## LiCs2Sb (Cmcm), (010) face, 17.5 Å thick film
HSE06 results
theoretical smallest direct gap: 0.755 eV